DFT results

With r2SCAN, we obtain for cubic Cs₂RbScF₆ [No. 225] a mean atomic volume of 21 A^3/atom. With r2SCAN, we obtain for orthorhombic Fe₄Rh₃Pt [No. 51] an average QTAIM charge of Fe of 0.71 e, an average QTAIM charge of Rh of -0.60 e and an average QTAIM charge of Pt of -1.03 e. Calculations on monoclinic Ag₂HgBr₃Cl [No. 8] with HSE06 yield a calculated minimum direct band gap of 1.95 eV, a calculated band gap with SOC of 1.90 eV and a calculated minimum direct band gap with spin-orbit coupling of 1.92 eV. Calculations on monoclinic Ca₂CuAs₂ [No. 12] with r2SCAN yield an average QTAIM charge of Ca of 1.42 e, an average QTAIM charge of Cu of -0.17 e and an average QTAIM charge of As of -1.34 e.